Calculated properties

compound & symmetry & system & method & calculated band gap [eV] \\
\hline
Ga1 Lu1 Se2 & Pm & - & HSE06 hybrid DFT & 0.62 \\
Al1 Cu1 Mo2 & P4/mmm & lattice fixed to that of Ti$_{2}$CuAl & HSE03 & 0.00 \\